Computed values

CaFeO2 [P-421m] / r²SCAN / degree of spin polarisation of a current flowing in the best direction 0.0 % / largest altermagnetic splitting between spin-up and spin-down bands 0.00 eV / avg. altermagnetic splitting ΔE_avg 0.000 eV / altermagnetic (AM) stabilisation energy ΔE = min(E_non-AM) − min(E_AM) -26.4 meV per magnetic atom
CuCrO(PO₄) [C2/c] / r²SCAN / degree of spin polarisation of a current flowing in the best direction 0.0 % / largest altermagnetic splitting between spin-up and spin-down bands 0.00 eV / avg. altermagnetic splitting ΔE_avg 0.000 eV / altermagnetic (AM) stabilisation energy ΔE = min(E_non-AM) − min(E_AM) -5.0 meV per magnetic atom